{"formula": "Al2AsP", "sg": "P3m1", "case": "(11-20) surface, 7.8 Å film", "xc": "DFT-LDA", "mean nearest-neighbor separation [Å]": 2.353, "height difference between the highest and lowest nuclei in the film [Å]": 6.464, "minimum distance between any two atoms [Å]": 2.290}
{"formula": "ordered SnS0.5Se0.5", "sg": "P2_1/m", "case": "2D sheet, 1 monolayer", "xc": "HSE06@PBE", "IP [eV]": 4.56}
{"formula": "Cu2Co(0 0 1)", "sg": "I4/mmm", "case": "22.0 Å slab", "xc": "DFT (PBEsol)", "DOS near EF (about ±0.2 eV) [states/eV per atom]": 0.840, "spin polarization near the Fermi level [%]": -63.36, "maximum local spin moment [μ_B]": 1.678}
{"formula": "ordered Si0.5Ge0.5(11-20)", "sg": "P3m1", "case": "H-capped slab of thickness 5.9 Å", "xc": "HSE06 hybrid DFT", "E_vac − E_CBM [eV]": 2.97}
{"formula": "BiSrSbO6(11-20)", "sg": "P312", "case": "5.4 Å slab", "xc": "PBE+D3(BJ)", "remark": "doubtful: it includes the strain energy of another functional's geometry", "surface energy [J m-2]": 1.19}
{"formula": "ordered AlSb0.25As0.75", "sg": "P-43m", "xc": "r2SCAN+D3(BJ)", "Vickers hardness HV from an empirical formula [GPa]": 6.273, "speed of sound (longitudinal, polycrystalline) [km s⁻¹]": 5.709, "transverse wave speed cT in a polycrystalline solid [km s⁻¹]": 3.258, "Debye temperature ΘD from the average sound velocity [K]": 373.2}
{"formula": "Sn2GeSe6", "sg": "P-3m1", "case": "Bi(Sn), 1 out of 8", "xc": "r2SCAN+D3(BJ)", "lattice constant a [Å]": 3.766, "c [Å]": 18.58, "mean dopant-site bond length (CN = 6) [Å]": 2.807, "volume change per atom [%]": 0.949}
{"formula": "zinc-blende InSb", "sg": "F-43m", "measured": "bulk modulus = 47 GPa (zincblende)", "xc": "PBE+D3(BJ)", "bulk modulus B [GPa]": 44}